Calculated properties

amorphous InGaZnO4 with 6.9 OH per nm², band of the antisymmetric C-H stretch of CH3 bonded to C (4 modes per cell) at the reacting site before the step O-AlMe(OiPr)* + H2O → O-Al(OH)(OiPr)* + CH4 (earlier: AlMe2(OiPr) monomer binds at O-H and loses Me as CH4), 1.2 nm² cell
functional: rev-vdW-DF2
remark: not checked against measurements; one small patch, and a learned potential made the glass
surface-normal component of the infrared intensity per cell: 10 km/mol

β-Si3N4(10-10) functionalized with NH2 at 4.5/nm² and NH at 4.5/nm², band of the antisymmetric C-H stretch of CH3 bonded to N (the 3rd highest in wavenumber of 3 such; one mode per cell) at the reacting site after the step N-H* + Hf(NMe2)4 → N-Hf(NMe2)3* + HNMe2, lateral cell size 1.3 nm²
functional: r2SCAN+rVV10
remark: not checked against measurements; the product may have lower forms
surface-normal component of the infrared intensity per cell: 17 km/mol

α-quartz SiO2(0001), bare and siloxane-reconstructed, band of the rock of CH3 bonded to Si (mixed with the antisymmetric Si-C stretch of CH3 bonded to Si; the 2nd highest in wavenumber of 3 such; 2 modes per cell) at the reacting site after the step SiMe3(NMe2) → SiMe3* + NMe2*, lateral cell size 1.4 nm²
functional: r2SCAN+rVV10
remark: not checked against measurements; the product may have lower forms
surface-normal component of the infrared intensity per cell: 3.5 km/mol

otherwise H-passivated Si(001)-(2×1) surface, band of the antisymmetric deformation of GeH3 bonded to Ge (2 modes per cell) at the reacting site before the step GeH3* → GeH* + H2(g) (at the two atoms of one dimer (Ge-GeH3 and Ge-H)), lateral cell size 2.4 nm²
functional: PBEsol
remark: not checked against measurements
surface-normal component of the infrared intensity per cell: 1.0 km/mol